(0001)-oriented wurtzite-phase ZnO, surface-hydroxylated to 5.6 bridging OH groups/nm², surface Zn atom (bonded to 3 O; 1.5 Å below the adsorbate-free surface's top heavy atom) beside reacted AlMe3 (split into C2H6Al (on O) and CH3 (on Zn)), at a coverage of 0.92/nm²; PBEsol ΔSCF on r2SCAN+rVV10 geometries (remark: its lab check passed, but had no case like this; the slab has an unscreened polarization field; the slab's own field lowers the top's lines by roughly 0.2 eV against the substrate's; other products may be lower); core-level Zn 2p3/2 binding-energy shift (relative to the substrate's own line) 0.57 eV